DFT results

[rev-vdW-DF2] WRuSi in P31m, neutral W vacancy, 27-atom cell, from the pure elements (remark: doubtful: it includes the strain energy of another functional's geometry): E_f = 1.27 eV
[PET-OMAD-S (machine-learned potential)] TiTaNbC3 in P3m1, neutral Nb vacancy, 24-atom cell, from the pure elements: E_f = 5.84 eV
[r2SCAN+rVV10] TiPt3SSe7 in Pm, neutral S-on-Pt antisite (next to 2 S and 4 Se), 24-atom cell, from the pure elements (remark: doubtful: it includes the strain energy of another functional's geometry): E_f = 2.40 eV
[PET-OMat-S (machine-learned potential)] Ta5Zr2C7 in C2/m, neutral missing zirconium atom (v_Zr), 28-atom simulation cell, with respect to the elemental phases: E_f = 5.09 eV
[r2SCAN meta-GGA] zinc-blende SnGe, neutral lithium at an interstitial site (Li_i), 32-atom cell, Ge-rich growth conditions (remark: doubtful: it includes the strain energy of another functional's geometry): E_f = -0.23 eV
[DFT (PBEsol)] Si2CGe in R3m, neutral carbon-on-germanium antisite (C_Ge), 28-atom simulation cell, with respect to the elemental phases (remark: doubtful: it includes the strain energy of another functional's geometry): E_f = -0.46 eV
[DFT (PBEsol)] LaYNb2O8 in C2, neutral La-on-Nb antisite (site 2 of 2), 24-atom cell, from the pure elements: E_f = 4.25 eV
[DFT (PBEsol)] Si, neutral lithium at an interstitial site (Li_i), 54-atom simulation cell, with respect to the elemental phases: E_f = 0.10 eV